DFT results

Y₃InS₆ in No. 58 by HSE -> volume 21 Å³ per atom
Sc₄C₂S in No. 166 by r²SCAN (remark: the magnetic order is undecided) -> largest atomic moment 0.04 μB, magnetisation 0.04 T, size of the spin polarisation at Fermi level 41 %
Sr₂Ti₃O₈ in No. 59 by r²SCAN -> electronic permittivity by r2SCAN 5.04
Mg₃Ag₃Ga₈ in No. 71 by r²SCAN -> logarithmic mean energy of the phonons that couple in r2SCAN 10.6 meV, London penetration depth without defects in r2SCAN 46 nm, coherence length without defects in r2SCAN 4064 nm, product of λ and the phonons' mean square energy in r2SCAN 83 meV²
(212) MgSn surface in No. 123 by r²SCAN -> surface energy 0.5 J/m²
Li₈Fe₄O₁₁ in No. 1 by r²SCAN+U+rVV10 -> formation energy -1.9 eV per atom
BaW₄O₁₂ in No. 229, temperature: 300 by HSE (remark: without scattering by electrons; metallic, and in good metals electrons carry most of the heat; the lattice part leaves out scattering by electrons, so may be too high) -> lattice thermal conductivity in its best direction at 300 K by the Boltzmann equation in HSE06 16.82 W/(m K), mean lattice thermal conductivity with one isotope of each element at 300 K by the Boltzmann equation in HSE06 16.90 W/(m K), lattice thermal conductivity along a at 300 K by the Boltzmann equation in HSE06 16.82 W/(m K), lattice thermal conductivity along b at 300 K by the Boltzmann equation in HSE06 16.82 W/(m K), lattice thermal conductivity along c at 300 K by the Boltzmann equation in HSE06 16.82 W/(m K)
Li₂MgGeTe₄ in No. 121 by r²SCAN -> computed Kane energy of the transition across the least direct gap 0.00 eV
BiSc3Te2 in R-3m, gap: HSE06 by r²SCAN+rVV10, with independent particles -> thickness for an optical density of 3 at 193 nm 52 nm, film's refractive index n at 193 nm 1.78, film's extinction coefficient k at 193 nm 2.07
(010) TiW₃ surface in No. 71 by r²SCAN -> surface energy 3.1 J/m²
Ba₃Ti₃O₆(BO₃)₂ in No. 157 by r²SCAN -> computed least direct gap 3.37 eV
PtSnSe in No. 198 by r²SCAN+rVV10 -> lattice thermal conductivity along a at 300 K by the Boltzmann equation in r2SCAN 11.99 W/(m K), lattice thermal conductivity along b at 300 K by the Boltzmann equation in r2SCAN 11.99 W/(m K), lattice thermal conductivity along c at 300 K by the Boltzmann equation in r2SCAN 11.99 W/(m K), free path beyond which half of the heat is carried at 300 K by the Boltzmann equation in r2SCAN 141.4 nm, mean lattice thermal conductivity with one isotope of each element at 300 K by the Boltzmann equation in r2SCAN 12.24 W/(m K), share of the heat-carrying phonons' scattering that is by four-phonon collisions at 300 K by the Boltzmann equation in r2SCAN 2.9 %
Hf3SnO8 in P-1, (110) surface by r²SCAN -> ionization energy 6.9 eV
(102) Al₄SiC₄ surface in No. 62 by r²SCAN -> surface energy 2.0 J/m²
NaAuGe in No. 44 by r²SCAN -> density 8.04 g/cm³, energy above competing phases -45 meV/atom, cohesive energy 3.12 eV/atom, states at Fermi level 0.26 per eV per atom
MgZn₃O₄ in No. 8 by AMSET without the carriers' screening of phonons (r²SCAN's bands fitted to HSE06's, with spin-orbit coupling) -> mobility of holes at 900 K by AMSET 1 cm²/(V s), peak power factor with holes at 900 K by AMSET 6.4 μW/(cm K²), Seebeck coefficient with 10¹⁹ holes per cm³ at 900 K by AMSET 603 μV/K, peak figure of merit with holes at 900 K for an assumed lattice 0.48, mobility of holes at 900 K by AMSET along the second-best axis 1 cm²/(V s), rate at which polar phonons scatter holes in the pure crystal at 900 K 650.6 per ps